Computed values

Q: What does r²SCAN, harmonic give for HfLu3N4 (space group Pm-3m, no. 221)?
A: The lowest zone-centre optical mode frequency calculated with r2SCAN (negative if imaginary) is 135 cm^-1, the highest optical phonon frequency at the Gamma point calculated with r2SCAN without LO/TO splitting is 524 cm^-1, the lowest cell-doubling phonon frequency (r2SCAN, negative if imaginary) is 102 cm^-1, the r2SCAN most negative phonon frequency (0 if no imaginary modes) is 0 cm^-1, the upper limit of the r2SCAN phonon spectrum is 616 cm^-1 and the r²SCAN mean phonon frequency is 307 cm^-1.